Task: estimate the r2SCAN result for Mg5AgIn intermetallic [P4/mmm].
Answer: unscreened plasma energy of free electrons 7.22 eV, lowest plasmon 10.44 eV, plasmonic quality −ε1/ε2 at 633 nm 1.7, sunlight absorbed by an opaque piece 17 %, daylight through a 10 nm film 22 % and width of hyperbolic range 0.00 eV